Simulation summary

According to SCAN+rVV10, 3R-LaCuO2 (+1.2% biaxial strain in the (0001) plane) has an energy relative to the unstrained cell of 2.612 meV/atom and a mean in-plane stress, positive in tension of 2.029 GPa.
According to HSE06, cubic Ag3AsSe4 (P-43m) (-2.4% biaxial strain in the (111) plane, other dimensions held) has an energy relative to the unstrained cell of 10.23 meV/atom and a mean in-plane stress, positive in tension of -2.706 GPa.
At the PBEsol level, cubic Au3NbTe4 (P-43m) (-3% biaxial strain in the (110) plane) shows an energy relative to the unstrained cell of 10.38 meV/atom and a mean in-plane stress, positive in tension of -1.930 GPa.
At the optB88-vdW level, orthorhombic ordered Mg0.5Zn0.5O (Pmmn) (+1% biaxial strain in the (100) plane) shows an energy relative to the unstrained cell of 2.182 meV/atom and a mean in-plane stress, positive in tension of 3.575 GPa.
According to Stillinger-Weber (force field), trigonal Zn2Hg2SeTe3 (P3m1) (-2.4% biaxial strain in the (10-10) plane, other dimensions held) has an energy relative to the unstrained cell of 12.10 meV/atom and a mean in-plane stress, positive in tension of -2.881 GPa.
According to CHGNet 0.3.0 (machine-learned potential), orthorhombic ordered Mg0.75Zn0.25Se (Amm2) (+2% biaxial strain in the (010) plane, other dimensions held) has an energy relative to the unstrained cell of 6.514 meV/atom and a mean in-plane stress, positive in tension of 1.818 GPa.
At the PET-OMat-S (machine-learned potential) level, tetragonal Pd4S (tetrapalladium sulfide) (P-42_1c) (+1.2% uniaxial strain along [100]) shows an energy relative to the unstrained cell of 0.816 meV/atom and a uniaxial stress, positive in tension of 1.448 GPa.
According to PBEsol, trigonal BaTa2O6 (barium metatantalate) (P-31m) (-0.8% biaxial strain in the (0001) plane) has an energy relative to the unstrained cell of 1.858 meV/atom and a mean in-plane stress, positive in tension of -2.261 GPa.
At the PBEsol level, tetragonal GeSi2 (I4_1/amd) (+2% uniaxial strain along [100]) shows an energy relative to the unstrained cell of 3.715 meV/atom and a uniaxial stress, positive in tension of 2.876 GPa.
According to SevenNet-l3i5 (machine-learned potential), SiN2 (Pa-3) (-2% uniaxial strain along [111]) has an energy relative to the unstrained cell of 5.966 meV/atom and a uniaxial stress, positive in tension of -12.57 GPa.
At the rigid-ion Morse (force field) level, tetragonal BaZrO3 (barium zirconium oxide) (I4/mcm) (+4.5% shear strain between [110] and [001]) (remark: doubtful) shows an energy relative to the unstrained cell of 7.758 meV/atom and a shear stress of 3.748 GPa.
According to PBEsol, Ga2AlPAs2 (P3m1) (+1.5% biaxial strain in the (0001) plane) has an energy relative to the unstrained cell of 4.923 meV/atom and a mean in-plane stress, positive in tension of 2.445 GPa.
According to PET-OMat-S (machine-learned potential), wurtzite GaP (P63mc) (+0.75% biaxial strain in the (10-10) plane) has an energy relative to the unstrained cell of 1.230 meV/atom and a mean in-plane stress, positive in tension of 1.244 GPa.
According to r2SCAN+rVV10, monoclinic PbBr3 (C2/m) (+1.12% shear strain between [100] and [010]) has an energy relative to the unstrained cell of 0.161 meV/atom and a shear stress of 0.140 GPa.
According to LDA, WSSe (P-3m1) (-2.4% biaxial strain in the (0001) plane) has an energy relative to the unstrained cell of 19.55 meV/atom and a mean in-plane stress, positive in tension of -7.265 GPa.
According to PBEsol, monoclinic KInS (P2_1/m) (+3% biaxial strain in the (001) plane, other dimensions held) has an energy relative to the unstrained cell of 5.248 meV/atom and a mean in-plane stress, positive in tension of 0.903 GPa.
According to PET-MAD-S 1.6+D3(BJ) (machine-learned potential), orthorhombic ordered Ga0.25Al0.75N (Amm2) (+1% uniaxial strain along [100]) has an energy relative to the unstrained cell of 1.064 meV/atom and a uniaxial stress, positive in tension of 3.200 GPa.
According to PBEsol, monoclinic LaLu3N2Se2F2 (Cm) (+1% biaxial strain in the (010) plane) has an energy relative to the unstrained cell of 1.474 meV/atom and a mean in-plane stress, positive in tension of 1.253 GPa.
According to r2SCAN, tetragonal InBN2 (P-4m2) (+0.75% biaxial strain in the (110) plane) has an energy relative to the unstrained cell of 1.182 meV/atom and a mean in-plane stress, positive in tension of 2.735 GPa.
According to r2SCAN, CdPbF6 (R-3) (+1.5% biaxial strain in the (0001) plane) has an energy relative to the unstrained cell of 0.323 meV/atom and a mean in-plane stress, positive in tension of 0.206 GPa.
At the PET-OMAD-S+D3(BJ) (machine-learned potential) level, Sn3S2Se4 (P-3m1) (+1.5% biaxial strain in the (0001) plane) (remark: doubtful: it relaxed to a cell whose proportions differ from the given one's by over 8%) shows an energy relative to the unstrained cell of 3.162 meV/atom and a mean in-plane stress, positive in tension of 1.424 GPa.
According to PBEsol, ZnSiSb2 (I-42d) (+1% biaxial strain in the (100) plane, other dimensions held) has an energy relative to the unstrained cell of 2.110 meV/atom and a mean in-plane stress, positive in tension of 1.222 GPa.
According to PET-OMat-S (machine-learned potential), orthorhombic InGaPSb (Pmm2) (+2% biaxial strain in the (100) plane) has an energy relative to the unstrained cell of 6.455 meV/atom and a mean in-plane stress, positive in tension of 1.806 GPa.
At the r2SCAN+D3(BJ) level, tetragonal Mg2CdZnO4 (I-42m) (+2.4% biaxial strain in the (001) plane) shows an energy relative to the unstrained cell of 3.110 meV/atom and a mean in-plane stress, positive in tension of 1.548 GPa.